DFT results

Within DFT-PBEsol, Mg replacing Ni (Mg$_{\mathrm{Ni}}$) (6-fold site) in Ni$_{3}$S$_{4}$ in I4$_{1}$/amd, No. 141 (substituted fraction x = 1/12) is found to have an energy of substitution of -0.43 eV.

Within DFT-PBEsol, a (110)-oriented thortveitite-type Cd$_{2}$As$_{2}$O$_{7}$ surface (d$_{slab}$ = 11.1 Å) is found to have an ionization potential (IP) of 7.33 eV.